Computed values

Compound	System	Method	Remark	Integrated IR absorption intensity per cell, summed over both in-plane polarisations [km/mol]
amorphous SiO2 with 4.1 OH per nm²	band of the bend of OH bonded to Si (mixed with the antisymmetric Si-O stretch of OH bonded to Si; the 3rd highest in wavenumber of 3 such; one mode per cell) at the reacting site before the step O-H* + (O)2Hf(NEtMe)2* → (O)3Hf(NEtMe)* + HNEtMe (earlier: Hf(NEtMe)4 binds at O-H and loses NEtMe as HNEtMe, then the grafted group loses NEtMe as HNEtMe to another O-H), 1.5 nm² cell	DFT (PBEsol)	not checked against measurements; one small patch, and a learned potential made the glass; rough, from few k-points	400